crystal; symmetry; case; theory; remark; result
SnGeS₂; P2₁/m; 2D sheet, 1 layer; HSE06@PBE; -; EA 3.61 eV
In₆Cd₆ZnMg₃; P1; -; DFT (PBEsol); -; "D_calc 7.100 g/cc; mean distance to the closest neighbouring atom 3.064 Å; lattice parameter along the a axis 5.537 Å; length of lattice vector b 8.246 Å; lattice constant c 8.277 Å; mean Mg–neighbor distance (12 nearest neighbors) 3.157 Å"
AlGa₂P₃; -; thin (010)-oriented layer, about 12 Å thick ({110} on the underlying cubic axes), with As for the outermost P; r2SCAN meta-GGA; -; calculated smallest valence-to-conduction band gap at the same k-point 2.002 eV
TiNbBa₂O₆; P4/mmm; neutral oxygen vacancy (V_O) (next to 1 Nb and 1 Ti), 30-atom cell; DFT (PBEsol); -; density of states within about 0.4 eV of the Fermi energy 0.310 states/eV per atom
4H-SiC; P6₃mc; nitrogen-for-carbon substitution (N_C) (site 2 of 2), 1 in 16; HSE06 hybrid DFT; doubtful; "total magnetic moment per cell 0.500 μB; highest spin moment of any atom 0.006 μB"
BiSb₃Se₃Te₃; Cm; 2D sheet, 2 layers; PBE+D3(BJ); -; "mean distance to the closest neighbouring atom 2.872 Å; thickness between the outermost atoms 17.23 Å; mean layer spacing 9.810 Å"
LiSi2N3; Cmc21; (110) surface, 13.8 Å film; HSE06@PBE; -; ionization potential 6.44 eV
SnCdAs₂; R-3m; zinc-for-cadmium substitution (Zn_Cd), 1 in 7; RPBE; -; density of states within about 0.4 eV of the Fermi energy 0.502 states/eV per atom